First-principles data

HfPt₄Sb₄Zr₂ [I4̄2m], at 600 K by r2SCAN → lattice thermal conductivity within one 100 nm grain (a) 2.6 W/(m K), lattice thermal conductivity within one 100 nm grain (b) 2.6 W/(m K), lattice thermal conductivity within one 100 nm grain (c) 2.4 W/(m K)
O₁₁Ti₄Y₂ [C2/c], at 300 K by r2SCAN → lattice thermal conductivity within one 100 nm grain (a) 1.7 W/(m K), lattice thermal conductivity within one 100 nm grain (b) 2.6 W/(m K), lattice thermal conductivity within one 100 nm grain (c) 2.1 W/(m K)